DFT results

C diffusion along the Σ3(111)[1-10] symmetric tilt GB in fcc Ir by RPBE (remark: the same calculation in r2SCAN missed its lab check) -> ΔE_sub of C relative to the most stable C state there 0.41 eV, energy penalty for interstitial occupancy by C relative to its most stable state there 0.00 eV